Simulation summary

| crystal | case | method | ⁶⁷Zn electric quadrupole coupling e²qQ/h [MHz] | quadrupole asymmetry parameter | ∫(ρ↑ − ρ↓) dV over the atom's Voronoi cell [electrons] | N_s↑ − N_s↓ in the atom's PAW sphere [electrons] | N_p↑ − N_p↓ in the atom's PAW sphere [electrons] | integrated d spin density inside the atomic PAW sphere [electrons] |
|---|---|---|---|---|---|---|---|---|
| α-Al₂O₃ | C atom occupying an O lattice site paired with a Zn atom occupying an Al lattice site (C_{O}–Zn_{Al}), charge +2, spin 1/2, about C1 symmetry, nucleus: Zn with 3 O at 1.85 to 2.13 Å and 1 C at 2.11 Å, part of the defect, 2.11 Å from the atom with the most spin | HSE06 | -29.4 | 0.84 | 0.047 | 0.011 | 0.018 | 0.012 |